Computed values

Within a mean-field microkinetic model on r2SCAN+rVV10//rev-vdW-DF2 (worse than guessing on published processes), the W(CH₃)₆/H₂O₂ thermal ALD process for W on W(110) (doses: 10 Pa for 2 s then 100 Pa for 10 s, with 5 s purges) (remark: this model missed its lab check; the model has no sink for the precursor's carbon, so any that stays limits growth; no sign that the precursor is stable; saturation is unsure, as dense layers rebuild the surface) is found to have a T_max of the ALD window (temperature scan from 50 to 400 °C) of 400 °C. Within HSE06 ΔSCF on r2SCAN geometries, the Li–C complex (Liᵢ–C_As) in GaAs (charge 0, atom: C with 4 Ga at 2.08 to 2.10 Å and 1 Li at 2.21 Å, part of the defect) (remark: such values missed their lab check; one k-point can split like atoms by about 0.3 eV) is found to have a C 1s binding energy minus that of carbon substituting for arsenic in charge state -1 of 0.50 eV. Rh(C₂H₄)(acac)* → Rh(C₂H₄)* + acac* on Rh(100) (acac: acetylacetonate) was studied in RPBE//rev-vdW-DF2 (remark: this method puts whole depositions too far uphill), where its ΔEr (each adsorbed species calculated separately) equals -0.02 eV. Within r²SCAN, an O atom (bonded to 3 In and 1 Ga; 3.79 Å from the defect) at interstitial H (charge -1; as a hydroxyl; nearest metals Ga at 2.3 Å, Ga at 2.4 Å, In at 2.8 Å, In at 3.0 Å and In at 3.1 Å) in a-In-Ga-O (cation ratio In:Ga = 3:1) (remark: not checked against measurements; a learned potential made the glass; it may ionize in a larger cell; metals trap two of the electrons, and in HSE06 such forms are almost never as stable as charge +1; without the cell's charged background, about 0.2 eV higher per unit of positive charge; with the core hole its sign may differ) is found to have a ΔEB(O 1s, initial state) with respect to the pristine-film O average of 0.12 eV and a ΔEB(O 1s, initial state) with respect to the same site in the defect-free cell of -0.02 eV. Within HSE, the Sc–Ca complex (Sc_Ga–Ca_Ga) in GaN (charge +1, spin 1, about Cs symmetry, nucleus: Ga with 4 N at 1.93 to 1.96 Å, 1.96 Å from the atom with the most spin, mean of 2 alike) (remark: the isotropic part lacks core polarization) is found to have an A_iso(⁶⁹Ga) of -50.1 MHz and a ⁶⁹Ga anisotropic hyperfine parameter b (A∥ = a + 2b) of 0.96 MHz. Within HSE06 (relaxed in HSE06), interstitial H in amorphous In-Si oxide (In:Si = 14:1) (remark: a learned potential made the glass; not checked against measurements; in r2SCAN it would probably ionise first at some sites) is found to have a SD over sites of the lowest one-hop barrier, H moving among the metal atoms, q = -1 of 0.30 eV. Within HSE, an O atom (bonded to 1 Si at 1.66 Å and 2 Hf at 2.11 to 2.28 Å; 4.7 Å from the defect's centre; 0.4 Å into the amorphous SiO2 from the SiO2/HfO2 interface nearest the channel's upper face) at an O vacancy (charge 0; 0.5 Å into the amorphous SiO2 from the SiO2/HfO2 interface nearest the channel's upper face) in a stack of (001) silicon with HfO₂ over an interlayer of SiO₂ (remark: one small model of the interface) is found to have a q_IAO(O) in the ground state of -0.87 e. The reaction Ni* + pyridine(g) → Ni(py)* (py = pyridine) at a top Ni atom (originally bonded to 5 F) on NiF₂(110) surface (1.20 nm² cell) was studied in RPBE//r2SCAN+rVV10 (remark: not checked against measurements), where its ΔE of ligand uptake equals -0.95 eV. As on Ga's site with added H near the interface of Al2O3 on cation-terminated In0.5Ga0.5As(001) (3.1 Å into the In0.5Ga0.5As from interface 1, the upper cation-terminated (001) face of In0.5Ga0.5As against Al2O3) was studied in HSE (remark: one site in one model; the passivant doesn't stay bonded at the defect; not checked against measurements), where its passivation energy referenced to molecular H₂ (negative = exothermic, EF at mid-gap of In₀.₅Ga₀.₅As) equals 0.20 eV. the aqueous cleavage of the Si-Si bond of SiF-Si at a corner of a ten-atom cage cut from silicon and capped with H, as on a (111) face (a cluster model of silicon) by acid hydrolysis with H3O⁺ (3 further explicit waters, etchant at 1 mol/L, an alternative to the lowest path found, direct path with no adduct) was studied in PBE0-D3(BJ)/SMD//B3LYP-D4 (remark: this method missed its lab check; a structure keeps a stray imaginary mode; probably too high, as the hydronium must stay beside the bond), where its effective activation Gibbs energy at 25 °C (maximum rise above the lowest preceding minimum, reactants included) equals 167.1 kJ mol⁻¹. Within LAK on r2SCAN geometries, an O atom (bonded to 2 In and 1 Zn; 2.97 Å from the defect) at an O vacancy (charge +2; the missing O was bonded to 1 In and 3 Zn; nearest metals Zn at 2.5 Å, In at 2.8 Å, Zn at 2.9 Å, Zn at 3.0 Å and Zn at 3.1 Å) in a-In-Zn-O (cation ratio In:Zn = 1:2) (remark: such values missed their lab check; a learned potential made the glass) is found to have a ¹⁷O quadrupolar coupling constant C_Q of 3.36 MHz. Within HSE06 on r2SCAN geometries, an O atom (bonded to 1 Ga and 2 Zn; 3.98 Å from the defect) at an O vacancy holding two H (charge +2; as one H on metal and a hydroxyl; the missing O was bonded to 2 Ga and 2 Zn; nearest metals Ga at 1.9 Å, Zn at 1.9 Å, Ga at 2.4 Å, Zn at 2.5 Å and Zn at 3.3 Å) in a-Ga-Zn-O (cation ratio Ga:Zn = 2:1) (remark: such values missed their lab check; a learned potential made the glass) is found to have a ¹⁷O quadrupolar coupling constant C_Q of -3.48 MHz. An Ir-for-Si substitution (Ir_Si) in zinc-blende Si₀.₅Ge₀.₅ (an ordered alloy, charge 0, spin 1/2, about C3v symmetry, nucleus: Ge with 4 Si at 2.40 to 2.41 Å, 6.13 Å from the atom with the most spin, mean of 3 alike) was studied in r2SCAN on HSE06 geometries, where its atomic spin population (Voronoi partitioning) equals 0.017 electrons. The Li–Sr complex (Liᵢ–Sr_Hf) in monoclinic HfO₂ in P2₁/c, monoclinic (net spin 1 μB at charge +2 and 0 μB at charge +1) was studied in HISS + one-dimensional multiphonon theory with HSE06 coupling (remark: the carrier changes its orbital on the way; the host also self-traps holes; from an extrapolated curve; such values missed their lab check badly, and real capture can be far faster), where its σp (direct multiphonon, 300 K, q = +1) equals 7.4e-18 cm². Within ωB97X-D3(BJ), the metathesis reaction GeCl₄ + BBr₃ → GeBrCl₃ + BBr₂Cl in the gas phase is found to have a length of the newly formed Ge–Br bond in the first product of 2.26 angstrom, a Mayer bond order between the newly bonded Ge and Br atoms in the first product of 1.11, a Hirshfeld atomic charge of germanium in product 1 of 0.40 e, a new B–Cl bond length in the second product of 1.73 angstrom, a B–Cl Mayer bond order in the second product (new bond) of 1.36 and a q_Hirshfeld(B) in product 2 of 0.11 e. Within GGA-PBEsol, Nb at the [12̄10](101̄3) STGB in hcp Ru (tilt axis [12̄10], boundary plane (101̄3)) (one solute atom per 0.67 nm²) (remark: the same calculation in r2SCAN missed its lab check) is found to have a segregation energy at the most stable site, relative to a substitutional site in bulk Ru (negative = favorable segregation) of -0.60 eV. Within r2SCAN on r2SCAN+rVV10 geometries, a surface O atom (bonded to 5 Al; 2.2 Å below the adsorbate-free surface's top heavy atom; one of 2 alike) beside reacted SiCl2 (split into Si (on O) and 2 × Cl (on Al)) on bare (0001) surface of α-Al₂O₃ (coverage 0.73 per nm²) (remark: other products may be lower) is found to have a Q_Bader of O (ground state) of -1.70 e, a Q_Bader of O (final state, incl. core-hole charge) of -0.99 e and a CLS_max − CLS_min for O 1s over like atoms (initial state) of 0.19 eV. Within CCSD(T)//ωB97X-D3(BJ), the gas-phase dissociative electron attachment e⁻ + Al(NMe2)3 → Al(NMe2)2 + NMe2⁻ (remark: not checked against measurements) is found to have a thermochemical onset at 0 K of 3.51 eV. a bilayer of GaSe-type GaInS2 (S-Ga-In-S from the bottom) on PtSe2 with its upper layer shifted 5/12 of the cell's long diagonal from AbC CaaC stacking (sites lettered from the bottom, anions in capitals, strained to a common lattice, AbC AbbA is at 1/3) was studied in r2SCAN+rVV10 (remark: not checked against measurements), where its energy relative to AbC AbbA stacking equals 10.83 meV per unit cell, its interlayer distance between facing atomic planes equals 3.165 angstrom and its electrostatic potential jump from the vacuum below to the vacuum above equals -299.5 mV. Within HSE06 on r2SCAN+rVV10 geometries, a parallel bilayer of H-WTe2 on GaS in AbbA BcB stacking (sites lettered from the bottom, anions in capitals, strained to a common lattice) (remark: not checked against measurements) is found to have a calculated band gap of 1.40 eV. A struck O lattice atom in ZnGaInO₄ (layered, Ga/Zn-ordered structure, axes b < a < c, bonded to 1 Ga and 3 In, 182-atom cell at 0 K, kicked along [1 -0.25 -0.31], 65° from pointing at a bonded neighbour, on a line that passes 0.7 Å from the O atom 4.5 Å ahead, one trajectory after a recoil of 13.1 eV) was studied in RPBE on r2SCAN geometries (remark: not checked against measurements; may be off, as a trajectory didn't conserve energy well; may depend on the k-points and the cell's size), where its maximum potential energy along the trajectory relative to the perfect crystal equals 9.56 eV. the wet-etch step in which aqueous H₂O₂ breaks the Ge-O bond of the SiGe cluster model GeH(SiH₃)₂-OH while keeping its own O-O bond (3 further explicit waters, etchant at 1 mol/L, direct path with no adduct) was studied in PBE0-D3(BJ)/SMD//B3LYP-D4 (remark: this method missed its lab check), where its effective activation Gibbs energy at 25 °C (maximum rise above the lowest preceding minimum, reactants included) equals 81.5 kJ mol⁻¹ and its base-10 logarithm of the per-bond Eyring rate in s⁻¹ at 25 °C and an etchant concentration of 1 mol L⁻¹ equals -1.5. the aqueous equilibrium [Ti(C6H7O7)(OH)(H2O)3]²⁺ ⇌ [Ti(C6H6O7)(OH)(H2O)2]⁺ + H2O + H⁺ (ligand, in any protonation state: citrate) was studied in PBE0-D3(BJ)/SMD//B3LYP-D4 with no outer waters and a literature proton hydration energy (remark: the same calculation in ωB97M-V/SMD missed its lab check; the method's mean absolute error on like measurements is 4.1 log units), where its acidity constant pK_a at 25 °C equals -8.2. Within HSE, the Cl–B complex (Cl_C–B_Si) in 4H-SiC (in its lowest form at each charge) (remark: not checked against measurements) is found to have a ΔEf (q = +2, EF = E_VBM) at a hydrostatic volume change ΔV/V0 = -1.5% of 73 meV, a ΔEf (q = +2, EF = E_VBM) at a hydrostatic volume change ΔV/V0 = +1.5% of -76 meV, a formation enthalpy change of the defect in charge state +2 with -2% equibiaxial strain in the (001) plane, Fermi energy at the valence-band edge of 375 meV, a formation enthalpy change of the defect in charge state +2 with +2% equibiaxial strain in the (001) plane, Fermi energy at the valence-band edge of -76 meV, a strain-induced shift in formation energy for the lowest-energy defect orientation, uniaxial stress along [100], -1% strain, q = +2, EF = E_VBM of 138 meV and a strain-induced shift in formation energy for the lowest-energy defect orientation, uniaxial stress along [100], +1% strain, q = +2, EF = E_VBM of 1 meV. Within binary-encounter-Bethe (BEB) theory on G0W0 levels//ωB97X-D3(BJ), gaseous SiH(OEt)2 (name: diethoxohydridosilicon) (remark: not checked against measurements) is found to have an ionization rate constant Kiz for Maxwellian electrons at Te = 2 eV of 4.7e-16 m³/s, an ionization rate constant Kiz for Maxwellian electrons at Te = 3 eV of 3.5e-15 m³/s, an ionization rate constant Kiz for Maxwellian electrons at Te = 5 eV of 2.3e-14 m³/s and an ionization rate constant Kiz for Maxwellian electrons at Te = 10 eV of 1.2e-13 m³/s. A Ga atom (with a share of the trapped electrons; neighbours O at 1.94, 2.00, 2.05 and 2.10 Å; nearest metal In at 2.64 Å; 1.66 Å from the defect) at an O vacancy with one H 2.9 Å away (charge -1; as H on metal; the missing O was bonded to 1 In, 1 Ga and 2 Zn; the metals nearest to the vacant site are Ga at 1.7 Å, In at 1.9 Å, Zn at 2.2 Å, Zn at 2.3 Å and In at 3.6 Å) in amorphous mixed oxide of indium, gallium and zinc in the atomic proportions 3:2:1 was studied in LAK on r2SCAN geometries (remark: such values missed their lab check; a learned potential made the glass; it may ionize in a larger cell; metals trap two of the electrons, and in HSE06 such forms are almost never as stable as charge +1), where its NQCC C_Q for Ga-71 equals -12.1 MHz and its quadrupolar asymmetry parameter ηQ equals 0.27. Within optB86b-vdW, a bilayer of H-WSTe (S-W-Te from the bottom) in AbA BaB stacking (sites lettered from the bottom, anions in capitals) (remark: not checked against measurements; rough, as the gap is nearly or fully closed; sensitive to the choice of valence shells) is found to have an interlayer distance between facing atomic planes of 3.232 angstrom. Al(CH₃)ClI* → Al(CH₃)I* + Cl* on η2-CuAl(001) (Al/Cu-terminated, axis convention b < c < a) was studied in rev-vdW-DF2 (remark: this method missed its lab check), where its activation energy from the adsorbed reactant equals 0.37 eV and its TS energy vs. gas-phase reactant equals -1.77 eV. the gas-phase dissociative ionization e⁻ + AlCl2(OSiMe3) → AlCl(OSiMe3)⁺ (rearranged) + Cl + 2 e⁻ was studied in CCSD(T)//ωB97X-D3(BJ) (remark: not checked against measurements), where its thermochemical onset at 0 K equals 11.87 eV. Within ωB97X-D3(BJ), gaseous Zr(OMe)4(NHMe2) (name: (dimethylamine)tetramethoxozirconium) is found to have a zero-point vibrational energy (ZPVE) of 7.125 eV. Si interstitial migration in NbB₂ in P6/mmm, hexagonal was studied in r²SCAN (remark: not checked against measurements; the ideal crystal is unstable in this method), where its Em in the (001) plane equals 3.55 eV, its upper bound on the migration barrier for three-dimensional diffusion equals 3.58 eV, its transition-state solution energy of Si, highest saddle, vs. elemental bulk Si equals 11.24 eV, its ΔE (true interstitial − most stable form, on a host atom's site) equals 3.01 eV and its migration barrier for purely interstitial diffusion, without occupying a host lattice site equals 0.54 eV. Within harmonic transition-state theory on r2SCAN+rVV10//rev-vdW-DF2, the surface reaction H₂O_ad → OH_ad + H_ad on Si-terminated WSi₂(112) (tetragonal phase) in the presence of 14.5 coadsorbed O per nm² (1.24 nm² cell) (remark: the same calculation in rev-vdW-DF2 missed its lab check on clean surfaces' barriers; the surface itself rearranges; the layer rearranges into a higher form than its reference, and a lower one may exist; the layer has a lower arrangement that the search missed; may include a further rebuilding of the surface; only an estimate, as no saddle converged) is found to have a log10 of the forward rate constant in s⁻¹ at 200 °C of 2.0, a log10 of the forward rate constant in s⁻¹ at 300 °C of 4.0 and a log10 of the forward rate constant in s⁻¹ at 400 °C of 5.4.